First-principles data

| Formula | Symmetry | Case | Functional | Computed band gap Eg [eV] | measured |
|---|---|---|---|---|---|
| ordered Ge0.25Si0.75O2 | Immm, #71 | at p = 2 GPa | PBEsol | 3.90 | - |
| wurtzite InN | P63mc | - | B3LYP | 1.00 | band gap = 0.68 eV (300 K, direct) |
| Hg2ZnS3 | C2, #5 | - | HSE06@PBE | 2.11 | - |
| In5BN4P2 | P3m1 | +2% biaxial strain in the (0001) plane, other dimensions held | TPSS | 0.00 | - |